Antisite Ga on the P sublattice (Ga_P) in zinc blende GaP in F-43m (charge 0, spin 1, about C3v symmetry, nucleus: P with 4 Ga at 2.33 to 2.36 Å, 4.0 Å from the atom with the most spin, mean of 3 alike) was studied in hybrid DFT (HSE06) (remark: the ground state is unsure; the isotropic part lacks core polarization), where its isotropic component of the phosphorus-31 hyperfine tensor equals 6.27 MHz and its ³¹P anisotropic hyperfine coupling constant b (A∥ = a + 2b) equals 4.44 MHz. C on P's site next to Cd on In's site in zinc-blende InP in F-43m (charge -1, spin 1/2, about C3v symmetry, nucleus: P with 4 In at 2.55 to 2.61 Å, 3.93 Å from the atom with the most spin, mean of 3 alike) was studied in hybrid DFT (HSE06) (remark: the isotropic part lacks core polarization), where its isotropic component of the phosphorus-31 hyperfine tensor equals 42.4 MHz and its ³¹P anisotropic hyperfine coupling constant b (A∥ = a + 2b) equals 14.9 MHz.